Q: What does RPBE at r2SCAN's lattice give for the complex formed by a nitrogen-on-oxygen substitution and a titanium-on-hafnium substitution (N_{O}–Ti_{Hf}) in ordered Hf0.5Zr0.5O2 in Pc (polar orthorhombic phase, Hf and Zr in alternate (001) planes, charge +3, at a 3-fold site of O, C1 symmetry, local vibrational mode: the only one) (remark: its lab check passed, but had no case like this)?
A: The harmonic wavenumber is 922 cm^-1.

Q: What does PBEsol give for the band of the bend of OH bonded to three La (the higher in wavenumber of 2 such; 6 modes per cell) at the reacting site after the step O-H* + MoO2Cl2 → O-MoO2Cl* + HCl on hydroxylated hexagonal La2O3(0001) surface with 10.0 OH/nm² (1.2 nm² supercell) (remark: such values missed their lab check in r2SCAN+rVV10; one of several forms of this termination; the product may have lower forms)?
A: The intensity-weighted band centre (harmonic) is 605 cm^-1.

Task: estimate the RPBE at r2SCAN's lattice result for the complex formed by a lithium-on-gallium substitution and a silicon-on-gallium substitution (Li_{Ga}–Si_{Ga}) in β-Ga2O3 in C2/m (charge +1, at a 4-fold site of Ga, C1 symmetry, local vibrational mode: the 3rd highest of 3, mainly a stretch of O-Si) (remark: its lab check passed, but had no case like this; may lie within the host's longitudinal optical band).
Answer: harmonic wavenumber 821 cm^-1

Task: estimate the r2SCAN result for the hydrogen interstitial (H_{i}) in ZnTe (charge -1, C2v symmetry, local vibrational mode: the 4th highest of 4, mostly of atoms other than the defect's H) (remark: may lie within the host's longitudinal optical band).
Answer: harmonic wavenumber 208 cm^-1

Q: What does RPBE at r2SCAN's lattice give for the hydrogen interstitial (H_{i}) in zinc-blende ZnS in F-43m (charge -1, C2v symmetry, local vibrational mode: the highest of 3)?
A: The harmonic wavenumber for a supercell of 64 lattice sites with single-k-point sampling is 1204 cm^-1.

Task: estimate the r2SCAN+rVV10 result for a gain peak (mostly the O-H stretch of OH bonded to Hf) in the infrared difference spectrum (after less before, reacting groups only, field normal to the surface, 20 cm-1 line width) of the step Hf-O-H* + TiCl4 → Hf-O-TiCl3* + HCl (earlier: HfCl4 binds at O-H and loses Cl as HCl, then H2O replaces the grafted group's Cl with OH, releasing HCl (three times)) on α-cristobalite SiO2(101) surface with 4.9 single silanol groups per nm² (1.6 nm² supercell) (remark: such values missed their lab check in r2SCAN+rVV10; the product may have lower forms).
Answer: harmonic wavenumber 3860 cm^-1

Q: What does PBEsol give for the band of the Hf-F stretch of F bonded to two Hf (mixed with the skeletal bend at Hf bonded to four F and three O; skeletal bend at Hf bonded to three F and four O; the lower in wavenumber of 2 such; 3 modes per cell) on fluorinated monoclinic HfO2(-111), with 18.3 F per nm² (1.3 nm² supercell) (remark: such values missed their lab check in r2SCAN+rVV10; less sure, as it couples to atoms that were held)?
A: The intensity-weighted band centre (harmonic) is 366 cm^-1.

Q: What does r2SCAN+rVV10 give for the band of the C-H stretch of CH bonded to two C and Co (the higher in wavenumber of 2 such; 3 modes per cell) at the reacting site after the step CoCp(CO)2 → Co(C5H5)(CO)* + CO* on bare Mo(110) (1.1 nm² cell) (remark: such values missed their lab check in r2SCAN+rVV10; the product may have lower forms)?
A: The intensity-weighted band centre (harmonic) is 3233 cm^-1, the anharmonicity-corrected wavenumber (Morse model) is 3108 cm^-1 and the ν̃_harm with H replaced by ²H is 2403 cm^-1.